DFT results

| Formula | Space group | System | Functional | Remark | Electron affinity [eV] |
|---|---|---|---|---|---|
| SnZnS2 | - | two-dimensional crystal | r²SCAN | doubtful | 4.0 |
| orthorhombic RbLiBr2 | Immm, #71 | (100) surface plane, film thickness 8.5 Å | HSE06 | - | 1.7 |
| rhombohedral Na2ScO6I | R-3, #148 | (11-20) surface plane, film thickness 11.0 Å | LDA | - | 5.6 |
| trigonal Sr3SSe2 | P-3m1, #164 | (11-20) surface plane, film thickness 10.8 Å | PBEsol | - | 2.3 |
| SnPtO4 | Cmmm | (100) surface, 16.3 Å film | HSEsol | - | 7.0 |
| orthorhombic Cd2Zn3S4Se | Imm2, #44 | (100) surface plane, film thickness 7.9 Å | LDA | - | 4.2 |
| orthorhombic In3Al2N2P3 | Imm2, #44 | (010) surface plane, film thickness 5.8 Å | PBEsol | - | 4.6 |
| Mo2SeS3 | Pm | sheet, 3 layers | rev-vdW-DF2 | doubtful | 5.1 |
| monoclinic HgZn3Te4 | Cm, #8 | (010) surface plane, film thickness 10.9 Å | BEEF-vdW | - | 4.1 |
| YLuS3 | Cmcm | (110) surface, 7.1 Å film | mBEEF | - | 4.0 |
| Ag2CdSiSeTe3 | Cm | (010) surface, 13.1 Å film | r2SCAN+D3(BJ) | - | 4.4 |
| rhombohedral InGa4AsSb4 | R3m, #160 | (11-20) surface plane, film thickness 6.5 Å | LDA | - | 4.6 |